DFT results

With DFT-r2SCAN, we obtain for NiAs-type vanadium phosphide (P6$_{3}$/mmc, #194) a room-temperature resistivity of 29.3 uOhm cm. With DFT-PBEsol, we obtain for tetragonal yttrium dicarbide (I4/mmm, #139) a lowest zone-center optical phonon frequency (negative if imaginary) of 339.7 1/cm.